First-principles data

Crystal	Space group	System	expt.	Method	Remark	Work function [eV]
Pt3Cu2	P4/m	(110) surface, 17.2 Å film	-	HSE06	-	4.9
YB6	Pm-3m	(110) surface, 14.4 Å film	YB6 (Pm-3m): work function = 2.22 eV (extrapolated to 0 K; increases linearly with temperature, thermionic emission)	HSE06	-	5.3
CrRh3	Pm-3m	(3 1 1) surface plane, 5.6 Å thin film	-	r2SCAN	doubtful	4.4
Mn3Ga2Al2	-	(100) slab, ca. 8 Å thick, in the ordered crystal's own setting, outermost Al sites occupied by Sn	-	vdW-DF-cx	-	4.6
full-Heusler TiFe2Si	-	(1 1 0) surface plane, 4.0 Å thin film	-	r2SCAN+SOC	doubtful	4.0
Ti4RuPd	P4/mmm	(1 0 1) surface plane, 11.7 Å thin film	-	MVS	-	3.3
karelianite (V2O3)	-	(10-11) surface plane, 7.9 Å thin film	V2O3 (R-3c): work function = 4.9 eV (photoemission spectroscopy)	PBEsol	doubtful	4.2
YPo	Fm-3m	(0 0 1) surface plane, 6.2 Å thin film	-	HISS	-	3.3
SrNiSi2	R3m	(11-20) surface plane, 9.7 Å thin film	-	mBEEF	-	3.4
Ta5VMo4	P4/mmm	(1 1 0) surface plane, 9.0 Å thin film	-	HSE06	-	4.8
Pd3Sn	I4/mmm	(100) surface, 4.1 Å film	-	r2SCAN	-	4.7
Ca2PF	Pmmn	(100) surface, 9.6 Å film	-	MGGAC	doubtful	3.5
B3P2As	P3m1	(11-20) surface, 4.9 Å film	-	SCAN+rVV10	doubtful	5.9
MgCo2B2	I4/mmm	(1 0 0) surface plane, 5.1 Å thin film	-	r2SCAN	-	4.6
CaRhBi	Pnma	(1 0 0) surface plane, 7.3 Å thin film	-	r2SCAN+SOC	-	3.8
Ta2MoFe	Fm-3m	(1 1 0) surface plane, 4.4 Å thin film	-	MGGAC	-	4.6
Ag2Al	P4/nmm	(110) surface, 8.1 Å film	-	PBEsol	-	4.4
Sc4Ir2Pt	R-3m	(10-11) surface plane, 3.8 Å thin film	-	PBEsol	-	2.6
TiCu2Al4	R3m	(11-20) surface plane, 7.0 Å thin film	-	rev-vdW-DF2	-	4.0
FePt2	-	(10-10) slab, ca. 13 Å thick	-	HISS	-	4.9
Nb2MoSe6	C2/m	two-dimensional structure, 2 layers thick	-	rVV10	-	5.4
hcp Au	P63/mmc	(11-20) surface, 7.1 Å film	Au (phase not stated): work function = 5.1 eV (typical value, very clean surface)	HSE06	doubtful	4.9
Ti2Ni	I4/mmm	(1 0 1) surface plane, 14.2 Å thin film	-	LDA	-	3.4
La2ZnIn	P4/mmm	(1 1 0) surface plane, 10.6 Å thin film	-	PBEsol	doubtful: the cells may differ in a second way, such as a distortion that only some of them made, so their differences needn't come from the stated change	3.0
Al5S8	F-43m	(001) surface, 9.8 Å film	-	r2SCAN	-	6.2
Ca2MgRh3	-	(10-10) slab, ca. 10 Å thick, in the ordered crystal's own setting, outermost Ca sites occupied by Ba	-	PBEsol	-	2.2
Pt7Ag6	R-3m	(10-11) surface, 9.0 Å film	-	HSE06	-	4.5
PtZnIn	-	(110) film, about 11 Å thick, with Al for the outermost In	-	HISS	doubtful: the k-mesh, or the interpolation on it, may be too coarse	4.3
Ga2Sn2Bi	P4/mbm	(1 0 0) surface plane, 8.6 Å thin film	-	r2SCAN	-	4.3
Al3B2As5	I-4m2	(1 0 0) surface plane, 5.6 Å thin film	-	PBEsol	-	4.8
MgSc2Ir	P4/mmm	(1 1 0) surface plane, 8.8 Å thin film	-	r2SCAN+SOC	-	3.6
NbCuAl	I4mm	(100) surface, 5.7 Å film	-	HISS	-	3.8